Computed values

Q: What does LAK with a full core hole on r²SCAN geometries give for an O atom (neighbours Ga at 1.86 Å (which has 4 O), Ga at 1.90 Å (4 O), Ga at 1.92 Å (4 O); 3.82 Å from the defect) at an O vacancy (charge +2; the missing O was bonded to 1 In and 2 Ga; nearest metals In at 1.9 Å, Ga at 2.0 Å, Ga at 2.6 Å, Ga at 2.7 Å and In at 3.3 Å) in amorphous InGaO_x (In/Ga = 1/5) (1 eV broadening, energy scale calibrated to ZnO's measured peak) (remark: not checked against measurements; a learned potential made the glass; includes a lasting rearrangement of the glass)?
A: The maximum cross-section σ_max of the 1st of 2 O K-edge absorption peaks is 1.38 Mb and the O K-edge absorption cross section at the 2nd of 2 peaks is 0.85 Mb.

Task: estimate the RPBE//rev-vdW-DF2 result for the reaction Co(tmeda)Cl2* → Co(tmeda)Cl* + Cl* on Co/Si-terminated CoSi(100) precovered with 2.6 N(CH3)2 per nm² (1.56 nm² cell, tmeda: tetramethylethylenediamine) (remark: any barrier to entering the layer is left out; no saddle was found on the path; the top lies below the separated reactants or products).
Answer: top of the proposed energy profile, with the gas-phase reactant as the zero of energy 0.67 eV

Task: estimate the r²SCAN + harmonic transition-state theory result for one boron atom introduced into the amorphous WSi₂ structure (mean over cells, no tunneling) (remark: not checked against measurements; a site's energy may be too low, if the glass itself settled; the glass itself settled at a site, which makes this unsure; a most stable site has a host atom moved to another place, and a lower one may have been missed; for H in metallic glasses such barriers are mostly above the measured ones; a learned potential made the glass; may be off by several orders of magnitude).
Answer: log10 of the diffusion coefficient in m²/s at 25 °C -40.7, log10 of the diffusion coefficient in m²/s at 100 °C -33.9 and log10 of the diffusion coefficient in m²/s at 400 °C -21.8

Task: estimate the HISS result for C_i near the a-HfO₂/a-InGaZn₄O₇ interface (4.3 Å into the amorphous HfO2 from interface 1, bonded to 3 O at charge +4, bonded to 1 Hf + 2 O at charge +2, Fermi level at the VBM of amorphous InGaZn4O7, against graphite) (remark: one site in one model; not converged with the cell's size; not checked against measurements).
Answer: formation energy of the defect with charge q = +2 -3.98 eV

Q: What does rev-vdW-DF2 give for the band of the antisymmetric Hf-O stretch of O bonded to two Hf and Mo (mixed with the skeletal bend at Mo bonded to Cl and five O; skeletal bend at Hf bonded to seven O; one mode per cell) at the reacting site after the step O-H* + MoO2Cl2 → O-MoO2Cl* + HCl on hydroxylated monoclinic HfO2(001), with 7.6 bridging OH per nm² (1.1 nm² cell) (remark: the product may have lower forms)?
A: The mean internuclear distance r of the bonds taking part in the stretch is 2.050 Å.

Task: estimate the DD-PBE0 on HSE06 geometries result for a Pd dopant on a Si site in β-trisilicon tetranitride (charge -3, spin 1/2, about C1 symmetry).
Answer: N↑ − N↓ summed over all N atoms 0.28 electrons, N↑ − N↓ summed over all Pd atoms 0.66 electrons and N↑ − N↓ summed over all Si atoms 0.05 electrons

Q: What does HISS give for substitutional C on an O site near the amorphous SiO₂/amorphous InGaZnO₄ interface (1.7 Å into the amorphous InGaZnO4 from interface 1) (remark: one site in one model; a metastable level in HSE06; the glass itself may hold the carrier; includes a wider rearrangement of the stack; the same calculation in HSE06 missed its lab check)?
A: The (+2/+1) charge transition level above the VBM of amorphous InGaZnO₄ is 3.51 eV.

Task: estimate the PBE0-D3(BJ) on r²SCAN+rVV10 geometries result for the reaction La-O + H2S → La-SH + H-O of one molecule with one La-O bond in amorphous La2Si2O7 (at one 2.41 Å bond picked for a low transition state, with the attacked La bonded to 7 O, and the leaving O to 1 Si and 2 La at angles of 97° and 121° to the bond) (remark: a learned potential made the glass; the attacked bond doesn't fully break).
Answer: computed gamma-point energy gap of the simulation cell at the TS geometry 6.66 eV and computed supercell band gap at Γ in the product state 6.23 eV

Q: What does LAK on r²SCAN geometries give for a Ga atom (bonded to 4 O; 2.34 Å from the defect) at an O vacancy holding two H (charge +2; as one H on metal and a hydroxyl; the missing O was bonded to 3 In and 1 Ga; nearest metals In at 2.0 Å, In at 2.2 Å, Ga at 2.4 Å, In at 2.8 Å and In at 3.8 Å) in amorphous InGaO_x (In/Ga = 1/1) (remark: such values missed their lab check; a learned potential made the glass)?
A: The quadrupole interaction constant C_Q of the ⁷¹Ga nucleus is -20.6 MHz.

Task: estimate the r²SCAN+rVV10 result for a surface Ta atom (bonded to 10 Ta, and to 2 C and Pt of the adsorbate; 0.1 Å above the adsorbate-free surface's top heavy atom; one of 2 alike) beside reacted Pt(MeCp)Me3 (split into C8H13Pt (on Ta) and CH3 (on Ta)) on Ta(110) (clean surface) (coverage 0.81 per nm²) (remark: other products may be lower).
Answer: shortest Ta-Ta bond distance 2.83 Å, longest Ta–Ta bond length 3.39 Å, d_min(Ta_surf–C_ads) 2.48 Å, max. Ta-C bond length (substrate-adsorbate) 2.83 Å and substrate–adsorbate bond distance d(Ta–Pt) 2.71 Å

Task: estimate the ωB97X-D3(BJ) result for the product complex of the gas-phase protolysis Cu(iPr-amd) + CH3CH(CH3)OH → Cu(CH3CH(CH3)O) + HiPr-amd (singlet; HiPr-amd: N,N'-diisopropylacetamidine, iPr-amd: N,N'-diisopropylacetamidinate).
Answer: H–N separation for the bond created by the reaction 1.01 Å and H-N Mayer bond order (bond formed by the reaction) 0.98

Task: estimate the HSE06//r²SCAN+rVV10 result for the reaction O(surface) + Br2(g) → 2 Br(surface) + 1/2 O2(g) on clean TiO₂-terminated tetragonal SrTiO₃(001) surface after substitution of 0.8 O nm⁻² by 2 Br each (1.21 nm² cell) (remark: not checked against measurements).
Answer: mean reaction energy between zero coverage and this coverage -0.49 eV

Q: What does r²SCAN+rVV10//rev-vdW-DF2 give for the reaction Al(CH3CH(CH2)CH3)3Cl* + Ni(tmeda)Cl* → Ni(CH3CH(CH2)CH3)(tmeda)Cl* + Al(CH3CH(CH2)CH3)2Cl* on Al-terminated Ni2Al3(10-11) (tmeda: tetramethylethylenediamine) (remark: the same calculation in rev-vdW-DF2 missed its lab check; only an estimate, as no saddle converged; further bonds break past the saddle)?
A: The ETS − EIS, with the reactants adsorbed separately as the initial state is 2.57 eV.

Task: estimate the DFT (LDA) result for a parallel bilayer of boron phosphide sliding from Ab Bc to Ab Ca stacking (sites lettered from the bottom, anions in capitals) (remark: not checked against measurements; the LDA lacks long-range dispersion).
Answer: interlayer BE 10.90 meV/Å^2

Task: estimate the DD-r²SCAN result for a Be dopant on a Ga site complexed with a N vacancy defect in gallium mononitride (in its lowest form at each charge) (remark: its two charges lie on unlike sites or axes; not checked against measurements).
Answer: (+2/0) level relative to the valence band maximum 1.17 eV, pressure coefficient of the (+2/0) transition level relative to the valence band maximum -35 meV/GPa and pressure coefficient of EC − ε(+2/0) 73 meV/GPa

Q: What does DFT-r2SCAN give for an O atom (bonded to 1 In and 3 Zn; 2.81 Å from the defect) at an O vacancy with one H 4.8 Å away (charge -1; as H on metal; the missing O was bonded to 1 In and 2 Zn; the metals nearest to the vacant site are In at 1.4 Å, Zn at 2.0 Å, Zn at 2.5 Å, Zn at 3.1 Å and Zn at 3.3 Å) in In-Ga-Zn oxide (amorphous, 1:1:2 metal atomic ratio) (remark: such values missed their lab check; a learned potential made the glass; metals trap two of the electrons, and in HSE06 such forms are almost never as stable as charge +1; the sign means little, as η is near 1)?
A: The ¹⁷O quadrupolar coupling constant C_Q is 1.60 MHz and the electric-field-gradient (EFG) asymmetry η is 0.93.